First-principles data

Compound, Symmetry, Functional, Quadrupole coupling size (In) [MHz], Highest NQR line (In) [MHz]
Tl3Bi2InS6, "C2/m, No. 12", r2SCAN+rVV10, 45.8, 7.50